When the elementary step SiCHCH2* → CH2CH* + Si* on the Al/Cu-terminated θ-CuAl2(101) surface is calculated with rev-vdW-DF2 (remark: this method missed its lab check), the forward barrier Ea,fwd, referenced to the adsorbed reactant is 0.80 eV.